Computed values

* low-density amorphous structure of InGaZnO4 at 5.53 grams per cubic centimetre, O atom (of a hydroxyl; neighbours In at 2.10 Å (which has 5 O), In at 2.10 Å (6 O); H at 0.990 Å; 0.99 Å from the defect) at interstitial H (charge +1; as a hydroxyl; nearest metals Ga at 2.5 Å, In at 2.7 Å, In at 2.7 Å, In at 2.8 Å and Zn at 3.1 Å): LAK ΔSCF on r2SCAN geometries (remark: a learned potential made the glass; without the cell's charged background, about 0.2 eV higher per unit of positive charge) oxygen 1s core-level binding energy minus its mean value in the film without defects 1.00 eV